DFT results

cubic GaKCs2F6 [Fm-3m]; HSE06; computed band gap: 8.49 eV
tetragonal Li3Ni [P4/mmm], on the lattice of NiAu3; WC+SOC; computed band gap: 0.00 eV
hexagonal BaLiAs [P6_3/mmc]; LDA; computed band gap: 0.73 eV
tetragonal Al6RuIrTi [P4mm]; HISS; computed band gap: 0.00 eV
rhombohedral HInO2 [R3m]; DSH; computed band gap: 5.26 eV [expt.: HInO2 (phase not stated): band gap 3.7 eV]
trigonal LiGeP [P3m1]; M06-2X; computed band gap: 3.19 eV
tetragonal ordered Mg0.5Cd0.5Se [P-4m2], +1.5% biaxial strain in the (100) plane, other dimensions held; HSE06; computed band gap: 2.22 eV
rhombohedral RuRbO3 [R-3m]; HSE06; computed band gap: 0.00 eV
tetragonal ordered Hf2.5Ti0.5Sn [I4/mmm]; LDA; computed band gap: 0.00 eV
trigonal Hf6CNO [P312]; HSE06; computed band gap: 0.00 eV
monoclinic AgBrCl [P2_1/m]; HSE03; computed band gap: 0.00 eV
orthorhombic Cu2PdTi [Pmmn], on the lattice of TiPdAu2; LDA; computed band gap: 0.00 eV
orthorhombic ordered Sr0.5Ca0.5NiAgSi2 [C222]; r2SCAN; computed band gap: 0.00 eV
orthorhombic GaSbNAs [Pmn2_1]; HSE06; computed band gap: 0.40 eV
orthorhombic TaScN2O [Pmc2_1]; HISS+SOC; computed band gap: 3.02 eV
trigonal InBaAs [P3m1], on the lattice of BaInSb; rSCAN; computed band gap: 0.87 eV
orthorhombic AuPtNb2 [Cmmm]; OFR2; computed band gap: 0.00 eV
BaPtO3 [Cmcm]; mBJ; computed band gap: 1.51 eV
SrMg2Si2 [I4/mmm]; HSE06; computed band gap: 0.00 eV
orthorhombic SnHfO4 [Pmn2_1]; r2SCAN-L; computed band gap: 1.57 eV
Sb2SO6 [C2/c], -1.5% biaxial strain in the (010) plane; HSE06; computed band gap: 4.32 eV
tetragonal Pt3Ti [I4/mmm], on the lattice of TiAl3; HSE06; computed band gap: 0.00 eV
rhombohedral SnInAg [R-3m], on the lattice of AgAuSn; PBEsol; computed band gap: 0.00 eV
tetragonal AlRhRuNb [P4mm]; HSE06; computed band gap: 0.00 eV